DFT results

Crystal; System; Method; Remark; Mean Born effective charge Z*aa of Ba [e]; Average Ba Born charge Z* parallel to b [e]; Mean barium Born dynamical charge along c [e]; Mean Born effective charge Z*aa of Zr [e]; Average Zr Born charge Z* parallel to b [e]; Mean zirconium Born dynamical charge along c [e]
perovskite phase of BaZrO3; (110) film at -2% biaxial strain, space group Imma, pseudocubic axes a ≤ b; PBEsol on r²SCAN+rVV10 geometries; not checked against measurements; 2.76; 2.76; 2.71; 6.06; 6.06; 6.19